Calculated properties

When an O atom (bonded to 3 In; 3.83 Å from the defect) at an O vacancy (charge +2; the missing O was bonded to 4 In; nearest metals In at 2.2 Å, In at 2.6 Å, In at 2.7 Å, In at 2.8 Å and In at 3.6 Å) in amorphous-phase In2O3 is calculated with HSE06 on r2SCAN geometries (remark: such values missed their lab check; a learned potential made the glass; includes a lasting rearrangement of the glass), the quadrupole coupling C_Q of ¹⁷O is 5.78 MHz. When Gd on the Zn site in ordered Mg0.25Zn0.75Se (P-43m, No. 215) (an ordered alloy) is calculated with r²SCAN, the Bader charge of the Gd atom (defect charge +1) is 1.85 e. We ran HSE06-D3(BJ)//r2SCAN+rVV10 on the etch step (*N)2(*NH)SiCl + HF(g) + HF(g) → (*N)2SiClF + *NH2 + HF(g) (HF breaking the Si-N back bond (to *NH), with a second HF as the proton's relay) on Cl/NH-terminated β-Si3N4(0001) (6.0 Cl/nm², 6.0 NH/nm²) (1.50 nm² cell) (remark: not checked against measurements) and found that its co-adsorption energy of both molecules before reaction (negative if bound) is -0.49 eV. When Cl on the O site neighboring an O vacancy in monoclinic zirconia (P2_1/c, No. 14) (charge +1, on the O site with 3 Zr at 2.05 to 2.16 Å) is calculated with r²SCAN, the Bader charge of O (one atom 3.0 Å from the defect's centre) is -1.30 e, the Bader charge of O (one atom 3.2 Å from the defect's centre) is -1.29 e, the Bader charge of O (one atom 3.3 Å from the defect's centre) is -1.38 e, the Bader charge of O (one atom 3.6 Å from the defect's centre) is -1.31 e, the Bader charge of O (one atom 3.7 Å from the defect's centre) is -1.31 e and the Bader charge of Zr (one atom 3.7 Å from the defect's centre) is 2.25 e. We ran r²SCAN on GaP (space group F-43m) doped with 7.7×10²⁰ cm⁻³ C occupying 3.12% of the Ga sublattice (periodic array of neutral dopants, at the undoped r2SCAN lattice, site symmetry -43m) (remark: not checked against measurements) and found that its mean nearest-neighbor distance of C is 2.035 Å, its displacement of C from the lattice site is 0.00 Å and its mean nearest-neighbor distance of the replaced atom in the undoped host is 2.361 Å. We ran rev-vdW-DF2 on the splitting of adsorbed Ta(NH)F5 into adsorbed Ta(NH)F4 and one fluorine adatom on the nitrogen-terminated (10-11) plane of epsilon-phase TaN and found that its Ta-F distance in the transition state (breaking bond) is 2.95 Å, its magnitude of the transition state's imaginary frequency (rigid slab) is 43 cm-1, its net Bader charge on the adsorbate in the transition state is -1.79 e and its zero-point correction to the forward barrier is -0.02 eV. We ran harmonic transition-state theory on r2SCAN+rVV10//rev-vdW-DF2 on the reaction Ru(dmbd)(CO)2* → Ru(dmbd)(CO)* + CO* on Ru(10-15) (dmbd: 2,3-dimethylbutadiene) (remark: the same calculation in rev-vdW-DF2 missed its lab check on barriers; the path may not begin at the reactant's pose; no saddle, as the path falls straight to the products) and found that its log10 of the backward rate constant in s⁻¹ (300 °C, per site at unit coverages) is 11.9. When the PtSSe/HfS2 heterobilayer (PtSSe on top, ordered S-Pt-Se from the bottom) at the midpoint between the AbC AcB and AbC BaC stackings (sites lettered from the bottom, anions in capitals, strained to a common lattice) is calculated with rev-vdW-DF2 (remark: not checked against measurements), the electrostatic potential step (vacuum above minus below) is 613.2 mV. When Ca on the Ga site neighboring S on the N site in alpha-gallium nitride (charge +1, spin 1/2, about Cs symmetry, nucleus: Ga with 4 N at 1.93 to 1.95 Å, 4.64 Å from the atom with the most spin, mean of 2 alike) is calculated with PBEsol on HSE06 geometries, the quadrupole coupling eQVzz/h of ⁶⁹Ga is -3.98 MHz and the net spin on the atom (in its Voronoi cell) is 0.003 electrons. We ran GGA-PBEsol on the band of the bend of OH bonded to Si (the lower in wavenumber of 2 such; one mode per cell) at the reacting site after the step O-H* + SiMe3(NEt2) → O-SiMe2(NEt2)* + CH4 on hydroxylated (101) face of α-cristobalite SiO2 with 4.9 OH nm⁻² present as single silanols (1.6 nm² cell) (remark: not checked against measurements; the product may have lower forms) and found that its infrared intensity (per cell, field normal to the surface) is 1.3 km/mol. We ran r2SCAN+rVV10 on the reaction GaH(g) + H* → GaH2* (insertion in a surface bond) at a surface N atom on H-terminated InN(000-1) (H on three top atoms in four, 1.30 nm² cell) and found that its Ga-N distance at the transition state (a bond that the reaction forms) is 3.12 Å, its Ga-H distance at the transition state (a bond that the reaction forms) is 1.74 Å, its N-H distance at the transition state (a bond that the reaction breaks) is 1.58 Å and its lower bound on the transition state's imaginary frequency is 1070 cm-1. We ran HSE on oxygen vacancy near the interface of (0001)-oriented GaN with Al2SiO5 (4.0 Å into the amorphous Al2SiO5 from interface 1, the Ga face, (0001), of GaN against Al2SiO5, at a site bonded to 2 Al + 1 Si) (remark: one site in one model; one charge is only metastable; a nearby site is lower; a lower state of another sort isn't counted; includes a wider rearrangement of the stack; a lower structure may be missing; this method missed its lab check) and found that its transition level above valence band of GaN (+2/+1) is 3.41 eV, its transition level below conduction band of GaN (+2/+1) is -0.20 eV, its transition level above valence band of amorphous Al2SiO5 (+2/+1) is 4.26 eV and its transition level below conduction band of amorphous Al2SiO5 (+2/+1) is 1.46 eV. We ran r2SCAN on HSE06 geometries on Cu on the Zn site neighboring Na on the Zn site in wurtzite zinc oxide (charge -1, spin 1/2, about Cs symmetry, nucleus: Zn with 4 O at 1.95 to 1.98 Å, 3.25 Å from the atom with the most spin, mean of 2 alike) (remark: the isotropic part lacks core polarization) and found that its isotropic ⁶⁷Zn hyperfine coupling a is -2.13 MHz and its axial ⁶⁷Zn hyperfine coupling b (A∥ = a + 2b) is 0.11 MHz. When TaSi2 (tantalum disilicide) (P6_222, No. 180) (C40 structure, in tension along [0001], other stresses relaxed) is calculated with GGA-PBEsol, the true tensile stress (at 1% tensile strain) is 4.16 GPa, the true tensile stress (at 2.5% tensile strain) is 9.75 GPa, the true tensile stress (at 5% tensile strain) is 17.3 GPa, the true tensile stress (at 7.5% tensile strain) is 23.2 GPa, the true tensile stress (at 10% tensile strain) is 28.4 GPa and the true tensile stress (at 12.5% tensile strain) is 32.6 GPa. We ran r²SCAN on a Zn atom (bonded to 3 O and 1 H; to 4 O without the defect; 1.89 Å from the defect) at an O vacancy holding one H (charge +1; as H on metal; the missing O was bonded to 4 Zn; nearest metals Zn at 1.9 Å, Zn at 1.9 Å, Zn at 1.9 Å, Zn at 2.2 Å and Ga at 3.4 Å) in amorphous indium gallium zinc oxide with an atomic ratio of In:Ga:Zn = 5:1:6 (remark: not checked against measurements; a learned potential made the glass; without the cell's charged background, about 0.2 eV higher per unit of positive charge; with the core hole its sign may differ) and found that its initial-state Zn 1s binding-energy shift (relative to its element's mean in the defect-free film) is 1.23 eV and its initial-state Zn 1s binding-energy shift (relative to the same atom without the defect) is 0.81 eV. When gaseous NiPr (name: isopropylnitrene) is calculated with G0W0@ωB97X-D3(BJ)//ωB97X-D3(BJ) (remark: not checked against measurements), the binding energy of occupied level 13 (counted from the highest, with levels of like energy grouped) is 19.2 eV, the binding energy of occupied level 14 (counted from the highest, with levels of like energy grouped) is 22.7 eV, the binding energy of occupied level 15 (counted from the highest, with levels of like energy grouped) is 23.0 eV, the binding energy of occupied level 16 (counted from the highest, with levels of like energy grouped) is 23.9 eV, the binding energy of occupied level 17 (counted from the highest, with levels of like energy grouped) is 26.8 eV and the binding energy of occupied level 18 (counted from the highest, with levels of like energy grouped) is 28.1 eV.